Calculated properties

crystal & case & method & remark & result \\
\hline
amorphous In-Ga-Zn oxide (In:Ga:Zn = 2:1:2) & Zn atom (bonded to 4 O at 1.90 to 2.01 Å), defect-free, quenched sample 1 & r²SCAN & such values missed their lab check; a learned potential made the glass & C_Q (e²qQ/h) of ⁶⁷Zn -21.7 MHz; EFG asymmetry parameter η 0.65 \\
amorphous InGaZnO_x (In/Ga/Zn molar ratio 3/1/2) & Zn atom (bonded to 5 O; 3.13 Å from the defect) at interstitial H (charge -1; as a hydroxyl; nearest metals Ga at 2.3 Å, In at 2.7 Å, In at 2.7 Å, Zn at 3.1 Å and In at 3.2 Å) & HSE06 on r2SCAN geometries & such values missed their lab check; a learned potential made the glass; metals trap two of the electrons, and in HSE06 such forms are almost never as stable as charge +1; includes a lasting rearrangement of the glass & C_Q (e²qQ/h) of ⁶⁷Zn 13.3 MHz \\
amorphous InGaZnO_x (In/Ga/Zn molar ratio 1/1/4) & Zn atom (bonded to 4 O; 3.43 Å from the defect) at an O vacancy holding one H (charge +1; as H on metal; the missing O was bonded to 4 Zn; nearest metals Zn at 2.1 Å, Zn at 2.3 Å, Zn at 2.4 Å, Zn at 2.6 Å and Zn at 3.3 Å) & r²SCAN & such values missed their lab check; a learned potential made the glass; includes a lasting rearrangement of the glass; the sign means little, as η is near 1 & C_Q (e²qQ/h) of ⁶⁷Zn 14.5 MHz; EFG asymmetry parameter η 0.94 \\
amorphous InGaZnO_x (In/Ga/Zn molar ratio 1/1/2) & Zn atom (bonded to 4 O; 3.38 Å from the defect) at an O vacancy holding one H (charge -1; as H on metal; the missing O was bonded to 1 In, 1 Ga and 2 Zn; nearest metals Zn at 2.0 Å, Ga at 2.0 Å, In at 2.1 Å, Zn at 2.3 Å and Zn at 3.4 Å) & HSE06 on r2SCAN geometries & such values missed their lab check; a learned potential made the glass; it may ionize in a larger cell; metals trap two of the electrons, and in HSE06 such forms are almost never as stable as charge +1 & C_Q (e²qQ/h) of ⁶⁷Zn 25.5 MHz \\
amorphous InGaZnO_x (In/Ga/Zn molar ratio 1/3/6) & Zn atom (bonded to 4 O at 1.97 to 2.03 Å), quenched structure 3, no defects & r²SCAN & such values missed their lab check; a learned potential made the glass & C_Q (e²qQ/h) of ⁶⁷Zn 16.7 MHz; EFG asymmetry parameter η 0.61 \\
amorphous InGaZnO4 (cooled at 3 K/ps) & Zn atom (bonded to 4 O; 3.55 Å from the defect) at an O vacancy (charge +2; the missing O was bonded to 1 In, 1 Ga and 1 Zn; nearest metals Zn at 2.2 Å, Ga at 2.5 Å, In at 2.7 Å, Ga at 3.2 Å and In at 3.4 Å) & r²SCAN & such values missed their lab check; a learned potential made the glass & C_Q (e²qQ/h) of ⁶⁷Zn 41.5 MHz; EFG asymmetry parameter η 0.40 \\
gallium zinc oxide (amorphous, 1 Ga per 5 Zn) & Zn atom (bonded to 4 O at 1.95 to 2.06 Å), quenched structure 1, no defects & HSE06 on r2SCAN geometries & such values missed their lab check; a learned potential made the glass & C_Q (e²qQ/h) of ⁶⁷Zn 16.0 MHz \\
indium zinc oxide (amorphous, 1 In per 1 Zn) & Zn atom (bonded to 4 O; 2.46 Å from the defect) at interstitial H (charge -1; as H on metal; nearest metals Zn at 1.7 Å, In at 1.8 Å, Zn at 2.5 Å, In at 2.8 Å and Zn at 3.3 Å) & HSE06 on r2SCAN geometries & such values missed their lab check; a learned potential made the glass; usually not the lowest form at this charge; the sign means little, as η is near 1 & C_Q (e²qQ/h) of ⁶⁷Zn -19.1 MHz \\